Calculated properties

wurtzite aluminium nitride (P63mc, #186), lithium–titanium complex (LiAl–TiAl), charge 0, spin 1/2, about Cs symmetry, nucleus: N with 4 Al at 1.89 to 1.90 Å, 2.89 Å from the atom with the most spin; DD-PBE0 on HSE06 geometries; ¹⁴N isotropic hyperfine coupling constant: 3.53 MHz; ¹⁴N anisotropic hyperfine constant b (A∥ = a + 2b): 2.52 MHz; ¹⁴N quadrupole coupling constant e²qQ/h: 0.20 MHz; local spin population from Voronoi analysis: 0.043 electrons